Calculated properties

crystal	system	method	remark	electronic energy change of the reaction, ΔE [eV]	free energy change of the reaction at 200 °C, 1 bar of each gas [eV]	free energy change of the reaction at 300 °C, 1 bar of each gas [eV]	free energy change of the reaction at 400 °C, 1 bar of each gas [eV]
reaction Rh(C2H4)2(acac)(g) + 8 H2O(g) → Rh(s) + 2 C2H4(g) + 5 CO2(g) + 23/2 H2(g)	acac: acetylacetonate	optB88-vdW//rev-vdW-DF2	this method missed its lab check, putting depositions too far uphill	4.15	-3.38	-4.49	-5.62
reaction IrCp(CO)2(g) + 1/2 HCHO(g) → Ir(s) + CpH(g) + 5/2 CO(g)	-	RPBE//rev-vdW-DF2	this method missed its lab check, putting depositions too far uphill	1.41	-0.10	-0.38	-0.67
reaction Cu(acac)2(g) + 4 AlH3(N(CH3)3)(g) → CuAl2(s) + 2 AlH2(acac)(g) + 4 N(CH3)3(g) + 4 H2(g)	acac: acetylacetonate	RPBE//rev-vdW-DF2	this method missed its lab check, putting depositions too far uphill	-4.34	-7.57	-8.19	-8.82
reaction CoCp2(g) + 13/4 Al(C2H5)3(g) → CoAl(s) + 9/4 Al(C2H5)2Cp(g) + 11/8 C2H4(g) + 13/4 C2H6(g)	-	optB88-vdW//rev-vdW-DF2	this method missed its lab check, putting depositions too far uphill	-2.79	-4.07	-4.34	-4.59
reaction Mo(PhEt)2(g) + 11 CH3OH(g) → Mo(s) + 11 CO(g) + 16 CH4(g)	PhEt: ethylbenzene	rev-vdW-DF2	this method missed its lab check, putting depositions too far uphill	1.01	-10.73	-12.82	-14.90
reaction RhH(PF3)4(g) + SiH2Cl2(g) → RhSi(s) + 4 PF3(g) + 1/2 H2(g) + 2 HCl(g)	-	r2SCAN+rVV10//rev-vdW-DF2	this method missed its lab check, putting depositions too far uphill	2.57	-0.82	-1.46	-2.09
reaction Ru(EtCp)2(g) + CH3OH(g) → Ru(s) + 2 EtCpH(g) + HCHO(g)	EtCpH: 1-ethylcyclopentadiene	optB88-vdW//rev-vdW-DF2	this method missed its lab check, putting depositions too far uphill	1.16	0.08	-0.12	-0.31
reaction TaCp(CO)4(g) + 5/3 [AlH(CH3)2]3(g) → Al3Ta(s) + 2 Al(CH3)3(g) + CpH(g) + 4 CO(g) + 4 CH4(g)	-	rev-vdW-DF2	this method missed its lab check, putting depositions too far uphill	2.17	-3.07	-4.14	-5.18
reaction 2 Ni(tmeda)Cl2(g) + 8 SiHCl3(g) → Ni2Si(s) + 2 tmeda(g) + 7 SiCl4(g) + 4 H2(g)	tmeda: tetramethylethylenediamine	RPBE//rev-vdW-DF2	this method missed its lab check, putting depositions too far uphill	-3.04	-4.82	-5.11	-5.41
reaction 13 Al(CH3CH(CH2)CH3)3(g) + 3 TiBr4(g) → Ti3Al(s) + 12 Al(CH3CH(CH2)CH3)2Br(g) + 15/2 CH3CH(CH3)CH3(g) + 15/2 CH3C(CH2)CH3(g)	-	rev-vdW-DF2	this method missed its lab check, putting depositions too far uphill	-0.94	-9.91	-11.71	-13.47
reaction Co(CH2CHCH2)(CO)3(g) + Si2H6(g) → CoSi2(s) + CH3CHCH2(g) + 3 CO(g) + 5/2 H2(g)	-	RPBE//rev-vdW-DF2	this method missed its lab check, putting depositions too far uphill	0.20	-2.68	-3.24	-3.79
reaction 7/6 Al(CH3)3(g) + TiI4(g) → TiAl(s) + 1/6 AlI3(g) + 7/2 CH3I(g)	-	r2SCAN+rVV10//rev-vdW-DF2	this method missed its lab check, putting depositions too far uphill	3.40	2.80	2.68	2.55
reaction 2 Co(iPr-dad)2(g) + SiCl4(g) → Co2Si(s) + 4 CH3CN(g) + 2 C2H4(g) + 10 C2H2(g) + 4 H2(g) + 4 HCl(g) + 4 NH3(g)	iPr-dad: 1,4-diisopropyl-1,4-diazabutadiene	rev-vdW-DF2	this method missed its lab check, putting depositions too far uphill	32.94	11.29	7.38	3.47
the reaction 5 Al3Sc(s) + Al(CH3CH(CH2)CH3)3(g) → 4 Al4C3(s) + 5 ScH2(s) + 17/2 H2(g)	-	optB88-vdW//rev-vdW-DF2	this method missed its lab check, putting depositions too far uphill	-4.45	-10.36	-10.99	-11.64
the reaction Ru(tmm)(CO)3(g) + 4 SiH2I2(g) → RuSi(s) + SiI4(g) + 2 C2H4(g) + 2 SiI2(g) + 3 CO(g) + 3 H2(g)	tmm: trimethylenemethane	optB88-vdW//rev-vdW-DF2	this method missed its lab check, putting depositions too far uphill	3.92	-0.26	-1.07	-1.87
reaction 49/6 NiAl(s) + Ni(tmeda)Cl2(g) → 11/6 Ni5Al3(s) + 2 AlN(s) + 2 C(s) + 1/3 [AlCl3]2(g) + 4 CH4(g)	tmeda: tetramethylethylenediamine	r2SCAN+rVV10//rev-vdW-DF2	this method missed its lab check, putting depositions too far uphill	-7.19	-9.68	-10.11	-10.53
reaction Ni(Me-amd)2(g) + Si2H6(g) → NiSi2(s) + HMe-amd(g) + CH3NCCH2(g) + CH2NH(g) + 3 H2(g)	HMe-amd: N,N'-dimethylacetamidine, Me-amd: N,N'-dimethylacetamidinate	RPBE//rev-vdW-DF2	this method missed its lab check, putting depositions too far uphill	-0.02	-2.74	-3.25	-3.76
reaction 31 NiCp2(g) + 12 SiCl4(g) + 55 H2(g) → Ni31Si12(s) + 62 CpH(g) + 48 HCl(g)	-	r2SCAN+rVV10//rev-vdW-DF2	this method missed its lab check, putting depositions too far uphill	0.75	-8.54	-11.39	-13.95
reaction TiCpCl3(g) + 12 Al(CH3)2Cl(g) → Al3Ti(s) + 6 Al(CH3)Cl2(g) + 3 AlCl(g) + 5/2 C2H2(g) + 18 CH3(g)	-	RPBE//rev-vdW-DF2	this method missed its lab check, putting depositions too far uphill	39.85	27.32	25.11	22.92
reaction CoH(PF3)4(g) + 1/2 AlCl3(g) → Co(s) + 1/2 AlCl(g) + 4 PF3(g) + HCl(g)	-	optB88-vdW//rev-vdW-DF2	this method missed its lab check, putting depositions too far uphill	3.78	0.47	-0.15	-0.77
reaction 5 Al(C2H5)3(g) + 2 Ni(CH2CHCH2)2(g) → Ni2Al3(s) + 2 Al(CH2CHCH2)(C2H5)2(g) + 11 C2H4(g) + 3 C2H2(g) + 15/2 H2(g)	-	RPBE//rev-vdW-DF2	this method missed its lab check, putting depositions too far uphill	10.88	-1.43	-3.56	-5.69
reaction Sc(acac)3(g) + 6 Al(C2H5)3(g) → Al3Sc(s) + 3 Al(C2H5)2(acac)(g) + 12 C2H4(g) + 6 H2(g)	acac: acetylacetonate	rev-vdW-DF2	this method missed its lab check, putting depositions too far uphill	8.53	-1.38	-3.10	-4.81
reaction 49/6 NiAl(s) + Ni(CO)4(g) → 11/6 Ni5Al3(s) + 4/3 Al2O3(s) + 4 C(s)	-	rev-vdW-DF2	this method missed its lab check, putting depositions too far uphill	-13.51	-11.48	-11.09	-10.68
the reaction Ti(C6H6)2(g) + 3 SiH3Cl(g) → TiSi2(s) + 2 C6H6(g) + SiHCl3(g) + 4 H2(g)	-	optB88-vdW//rev-vdW-DF2	this method missed its lab check, putting depositions too far uphill	-1.79	-3.35	-3.65	-3.96
reaction Mo(C6H6)2(g) + 4 SiHCl3(g) → MoSi2(s) + 2 C6H6(g) + 2 SiCl4(g) + 4 HCl(g)	-	r2SCAN+rVV10//rev-vdW-DF2	this method missed its lab check, putting depositions too far uphill	0.18	-1.62	-1.98	-2.34
reaction Ni(iPr-amd)2(g) + 3/2 SiH3Cl(g) → NiSi(s) + 2 CH3CH(CH3)NC(CH3)NC(CH3)CH3(g) + 1/2 SiHCl3(g) + 3 H2(g)	iPr-amd: N,N'-diisopropylacetamidinate	rev-vdW-DF2	this method missed its lab check, putting depositions too far uphill	-0.49	-2.97	-3.41	-3.84
net reaction W(CO)6(g) + Si2H6(g) = WSi2(s) + 6CO(g) + 3H2(g)	-	rev-vdW-DF2	this method missed its lab check, putting depositions too far uphill	3.50	-1.22	-2.11	-2.99
reaction 7 CoSi2(s) + Co(CO)4(g) → 8 CoSi(s) + 2 SiO2(s) + 4 SiC(s)	-	rev-vdW-DF2	this method missed its lab check, putting depositions too far uphill	-14.39	-12.35	-11.95	-11.54
reaction Al(C2H5)3(g) + 1/4 [CuCl]4(g) → Cu(s) + Al(C2H5)2Cl(g) + 1/2 C2H4(g) + 1/2 C2H6(g)	-	r2SCAN+rVV10//rev-vdW-DF2	this method missed its lab check, putting depositions too far uphill	-1.39	-1.83	-1.91	-2.00
the reaction NbCp(CO)4(g) + 4 SiH3Cl(g) → NbSi2(s) + 5/3 CH3CCH(g) + 2 SiCl2(g) + 4 CO(g) + 31/6 H2(g)	-	r2SCAN+rVV10//rev-vdW-DF2	this method missed its lab check, putting depositions too far uphill	7.68	2.09	1.03	-0.03
reaction 2 IrSi(s) + Si2Cl6(g) → 1/2 Ir4Si5(s) + 3/2 SiCl4(g)	-	rev-vdW-DF2	not checked against measurements	-0.34	-0.56	-0.59	-0.63
the reaction 55 TiAl(s) + Ti(N(CH3)2)3Cp(g) → 55/2 TiAl2(s) + 3 Ti2N(s) + 23/2 TiH2(s) + 11 TiC(s)	-	optB88-vdW//rev-vdW-DF2	this method missed its lab check, putting depositions too far uphill	-38.29	-36.76	-36.03	-35.34